bare Si(100), with buckled dimers (p(2×2)), one impact of a neutral 25 eV Xe atom, incident along the normal, aimed at a point 0.1 Å from the highest Si atom, on a line that passes 0.10 Å from Si at the top and 1.82 Å from Si 1.4 Å below the top, slab at 0 K by PBEsol on r²SCAN geometries (remark: not checked against measurements; the slab is thin for this impact; not converged with the k-mesh; one trajectory, not a mean) => residual energy change ΔE (relaxed slab and departed species at rest minus unperturbed slab and free projectile) 4.31 eV